PBEsol with spin–orbit coupling gives AuNiHf [No. 107] a resistivity at 300 K of 14.0 μΩ cm.
r2SCAN gives Zr5Si3N [P63/mcm] a resistivity at 300 K of 72.0 μΩ cm.